Calculated properties

| Compound | System | Theory | Remark | Energy to remove a neutral F atom to infinity without relaxation [eV] |
|---|---|---|---|---|
| initially bare Si(100), with buckled dimers (p(2×2)), then modified (added F: 3.4 per nm²) | recoil ejection of F from the surface, kick along the outward normal to the F atom, which has 1 F-Si bond to the surface and is outermost, 1.18 nm² cell at 0 K | PBEsol on r2SCAN geometries | the same calculation in r2SCAN missed its lab check on differences between elements' cohesive energies | 6.11 |